Task: estimate the DFT (r2SCAN) result for Ru on Ge's site in rutile GeO2 (P42/mnm) (in its lowest form at each charge) (remark: the supercell may bias an open shell's anisotropy; not checked against measurements).
Answer: lowest eigenvalue of the elastic dipole tensor in charge state 0 (positive for lattice expansion) 3.8 eV, intermediate principal elastic dipole component, charge 0 (sign convention: positive = expansive) 7.0 eV and largest principal value of the elastic dipole tensor in charge state 0 (positive for lattice expansion) 12.3 eV

Task: estimate the B2GP-PLYP-D3(BJ)//ωB97X-D3(BJ) result for the gas-phase dissociative ionization e⁻ + GaH3(NH3) → GaH3⁺ (as loosely held pieces) + NH3 + 2 e⁻ (remark: not checked against measurements).
Answer: thermochemical threshold at 0 K 10.96 eV